DFT results

[r2SCAN] TaCo2Al (space group Fm-3m), Sc-on-Ta substitution, 1/8 substitution: a = 5.925 Å, average of the 8 shortest interatomic distances from the doping site = 2.625 Å, volume change per atom = 0.202 %
[LDA] RbCaF3 (space group P4/mbm) (remark: without LO-TO splitting): highest-frequency Γ mode without LO–TO splitting = 473 cm-1
[PBEsol] Zr3Ge2 (space group P4/mbm): bulk modulus B = 135 GPa
[r2SCAN+rVV10+SOC] WMoS3Se, Br-on-Se substitution in a sheet, 1/6 substitution (remark: doubtful): energy of substitution = 1.24 eV
[vdW-DF2] WZ InAs, Se-on-In substitution, 1/18 substitution (remark: doubtful: it includes the strain energy of another functional's geometry): energy of substitution = 1.73 eV
[r2SCAN] MgHgZn3Te5 (space group R3m), Bi substituting for Mg, 1 in 4: a = 4.440 Å, c-axis length = 55.45 Å, average of the 4 shortest interatomic distances from the doping site = 3.039 Å, volume change per atom = 2.021 %
[PBEsol] ScZrZn2 (space group Cmcm): Debye temperature from elastic wave velocities = 338.3 K
[HSE12] Ta2NbW3 (010) surface (space group Cmmm), film 6.8 angstroms in thickness: average DOS within approximately ±0.2 eV of the Fermi level = 0.698 states/eV per atom
[PBEsol] Cs2NiH4 (space group I4/mmm): heat of formation = -0.21 eV/atom
[HSE06] Nb2VMo (110) surface (space group Fm-3m), film 6.7 angstroms in thickness: average DOS within approximately ±0.2 eV of the Fermi level = 0.949 states/eV per atom
[PBEsol+DMFT] Ca2CoSi2O7 (space group P-421m), Al substituting for Co, 1 in 4: long-time d-shell moment in the paramagnet (maximum over sites) = 2.877 μ_B, largest instantaneous d-shell magnetic moment = 2.902 μ_B
[rMS-RPBEl] Hf2Ti3CN4 (110) surface (space group I4mm), film 6.5 angstroms in thickness: WF = 2.36 eV